## CdHgZnTe₃ (010) in Imm2, #44, film thickness 4.6 Å
PBE results
surface energy σ: 0.1 J m-2

## Ga₃As₂P (100) in I4̄m2, #119, film thickness 6.0 Å
r²SCAN+rVV10 results
surface energy σ: 1.0 J m-2

## Li2RhPtGa4 in R-3m, (10-10) surface, 3.8 Å film
AM05 results
remark: doubtful: it includes the strain energy of another functional's geometry
surface energy σ: 1.2 J m-2

## wurtzite AlP in P63mc, (10-10) surface, 13.4 Å film
optB88-vdW results
remark: doubtful: it includes the strain energy of another functional's geometry
surface energy σ: 1.0 J m-2

## ZrSiO₄ (110) in F4̄3m, #216, film thickness 8.8 Å
PBE results
surface energy σ: 1.4 J m-2

## BeTiB (112̄0) in P6̄m2, #187, film thickness 8.2 Å
PBE results
surface energy σ: 3.3 J m-2

## ZrTiO₄ (100) in C2/m, #12, film thickness 5.1 Å
SevenNet-0 (machine-learned potential) results
surface energy σ: 1.0 J m-2

## NaLuO₂ (001) in I4₁/amd, #141, film thickness 5.0 Å
PBE results
surface energy σ: 0.9 J m-2

## delta2-MoN (101̄0), film thickness 5.0 Å
PBEsol results
surface energy σ: 1.1 J m-2

## Li2MgZrO4 in I-4m2, (100) surface, 10.5 Å film
r2SCAN results
surface energy σ: 1.0 J m-2

## 4H-Ag (0001), film thickness 11.7 Å
EAM (force field) results
surface energy σ: 0.9 J m-2
experiment: Ag (Fm-3m): mean surface energy = 1.14 J/m² (crystal-vapor)

## Ta2CSe in Imm2, (010) surface, 4.8 Å film
PBEsol results
surface energy σ: 2.3 J m-2

## TaNbC₂ (112̄0) in R3̄m, #166, film thickness 6.3 Å
PBEsol results
surface energy σ: 3.5 J m-2

## Cd₂HgF₆ (100) in Immm, #71, film thickness 3.8 Å
PBE+D3 results
remark: doubtful: it includes the strain energy of another functional's geometry
surface energy σ: 0.8 J m-2

## Ag₂LiCl₂Br (112̄0) in P3m1, #156, film thickness 3.8 Å
PET-OMat-S (machine-learned potential) results
surface energy σ: 0.0 J m-2

## InGaZnO4 in R3m, (11-20) surface, 6.6 Å film
PBE results
remark: doubtful: it includes the strain energy of another functional's geometry
surface energy σ: 1.0 J m-2

## YAlO₃ (112̄0) in R3̄c, #167, film thickness 5.3 Å
RPBE results
remark: doubtful: it includes the strain energy of another functional's geometry
surface energy σ: 1.1 J m-2

## Zr₂Al (101) in I4/mcm, #140, film thickness 16.9 Å
r2SCAN results
surface energy σ: 1.8 J m-2

## AgO4I in I-42m, (110) surface, 14.7 Å film
r2SCAN results
remark: doubtful: it includes the strain energy of another functional's geometry
surface energy σ: 0.2 J m-2

## CdHgBe₂S₄ (112̄0) in P3m1, #156, film thickness 5.6 Å
PBEsol results
surface energy σ: 0.3 J m-2

## SrCaPBr (110) in P4/mmm, #123, film thickness 12.3 Å
PBEsol+D3(BJ) results
remark: doubtful: it includes the strain energy of another functional's geometry
surface energy σ: 0.6 J m-2

## W₂Ag (001) in Fmmm, #69, film thickness 20.8 Å
r²SCAN+rVV10 results
surface energy σ: 4.4 J m-2

## wurtzite CuCl in P63mc, (11-20) surface, 7.7 Å film
PBE+D3 results
remark: doubtful: it includes the strain energy of another functional's geometry
surface energy σ: 0.2 J m-2

## MgZnO₂ (112̄0) in P3m1, #156, film thickness 6.5 Å
r²SCAN+rVV10 results
remark: doubtful: it includes the strain energy of another functional's geometry
surface energy σ: 1.5 J m-2

## HfZrSe₄ (100) in I4̄m2, #119, film thickness 5.3 Å
PBE results
remark: doubtful: it includes the strain energy of another functional's geometry
surface energy σ: 0.1 J m-2

## Ir₂Co₃ (001) in Immm, #71, film thickness 6.5 Å
LDA results
remark: doubtful: it includes the strain energy of another functional's geometry
surface energy σ: 3.8 J m-2

## wurtzite InSb in P63mc, (11-20) surface, 9.2 Å film
LDA results
remark: doubtful: it includes the strain energy of another functional's geometry
surface energy σ: 0.5 J m-2

## Mo (110), film thickness 17.9 Å
PET-MAD-S 1.6 (machine-learned potential) results
surface energy σ: 3.0 J m-2
experiment: Mo (bcc, Im-3m): mean surface energy = 2.2 J/m²

## VMo₂GeSi₅ (010) in Cm, #8, film thickness 9.0 Å
LDA results
remark: doubtful: it includes the strain energy of another functional's geometry
surface energy σ: 2.4 J m-2

## Fe₅Ni₂ (100) in C2/m, #12, film thickness 8.2 Å
PBEsol results
surface energy σ: 2.7 J m-2

## B2 CoAl (110) in Pm3̄m, #221, film thickness 8.0 Å
PBEsol results
surface energy σ: 2.5 J m-2

## YNaOS (112̄0) in P3m1, #156, film thickness 8.5 Å
PBE results
remark: doubtful: it includes the strain energy of another functional's geometry
surface energy σ: 0.4 J m-2